SrTe3 in P-421m, no. 113; r2SCAN+rVV10; E_onset (α = 10 μm⁻¹): 1.589 eV; reflectance R at λ = 589 nm: 49.09 %; refractive index at a wavelength of 589 nm: 4.533; k at 589 nm: 2.236; refractive index at a wavelength of 193 nm: 1.434; k at 193 nm: 1.760
MgPd2As in Pnma, no. 62; PBEsol; E_form: -0.58 eV/atom